DFT results

rock-salt PbTe in Fm-3m
functional: PBE
unit-cell parameter a: 6.568 Å
volumetric mass density: 7.848 g cm⁻³
average nearest-neighbor distance ⟨dNN⟩: 3.284 Å
mean bond length at the Te site for 6-fold coordination: 3.284 Å
experiment: a = 6.462 Å (298 K), density = 8242 kg/m³ (cubic, 300 K)

MgZnAl4O8 in F-43m
functional: PBE
computed largest eigenvalue gap in the neighborhood of the Fermi level: 4.530 eV
computed HOMO-LUMO gap: 4.530 eV

SnTiSr2O6 in P4/mmm
functional: LDA+U
mean atomic volume: 12.5 A^3/atom

NiPtW(100) surface in Imm2, 6.8 Å film
functional: PBEsol
average nearest-neighbor distance ⟨dNN⟩: 2.536 Å
height difference between the highest and lowest nuclei in the film: 5.314 Å
shortest interatomic distance: 2.485 Å